Within PBE0, a C-on-P substitution (site 3 of 6) in trigonal InAl5P6 (P3m1) (doped with 4.17% carbon) is found to have a calculated electronic gap between occupied and empty levels of 0.000 eV. Within r²SCAN+rVV10, the (11-20) surface of AlBN2 (P3m1) (10.0 Å film) is found to have a CBM depth below vacuum of 2.21 eV. Within r2SCAN, the neutral K vacancy in tetragonal KLaTi2O6 (P4/mmm) (40-atom cell, μ_i = μ_i(pure element)) (remark: doubtful: it includes the strain energy of another functional's geometry) is found to have a defect formation enthalpy ΔH_f of 4.52 eV. The (110) surface of NiRu (P4/mmm) (10.9 Å film) was studied in PBE, where its density of states within about 0.2 eV of the Fermi energy equals 1.487 states/eV per atom.